Crystal  Symmetry  Functional  Maximum n-type thermoelectric figure of merit at 900 K (κ_L scaled from 300 K)
LaBi3Te6  P21/m  derived from AMSET without the carriers' screening of phonons (r2SCAN's bands fitted to HSE06's, with spin-orbit coupling), and from the phonons' Boltzmann equation (r2SCAN+rVV10)  0.641